Calculated properties

Task: estimate the r²SCAN+rVV10 result for C4H8AgNO2S (P2_12_12_1, No. 19).
Answer: energy above the ground-state hull 172 meV atom⁻¹, atomization energy per atom 4.23 eV atom⁻¹ and density ρ 2.51 g/cm3